Within rev-vdW-DF2//r2SCAN+rVV10, a full inhibitor layer of isopropanol (bound by iPrOH → C3H7O* + H*, opening a bond of the surface) on a-SiO$_{2}$ with a surface OH coverage of 4.1 per nm² (surface cell area 1.45 nm², 1.4 molecules nm⁻²) (remark: r2SCAN+rVV10 missed its lab check on layers' densities and losses; one more molecule would fit; one patch of a glass that a learned potential made; sensitive to the site; the slab has a lower form; this layer may not form) is found to have a mean reaction energy per molecule of -1.25 eV.
Within r2SCAN+rVV10, a full inhibitor layer of FC6H4NH2 (bound by FC6H4NH2 → C6H5NF* + ½ H2) on Ru(0001) (clean surface) (surface cell area 1.57 nm², 2.5 molecules nm⁻²) (remark: this method missed its lab check on layers' densities and losses) is found to have a mean reaction energy per molecule of -2.17 eV and a reaction energy of putting back the most weakly held molecule of -0.95 eV.